First-principles data

Ga3Al3Sb3Bi2As (Cm), at 6 GPa by hybrid DFT (HSE06) => computed min. direct gap 1.351 eV
BiO$_6$Pb$_2$Ta (Amm2) by DFT (PBEsol) => computed min. direct gap 1.934 eV